Calculations on La2W2O9 (space group P21/c) with r²SCAN+U (remark: without LO-TO splitting) yield a highest-frequency Γ mode without LO–TO splitting of 885 cm⁻¹.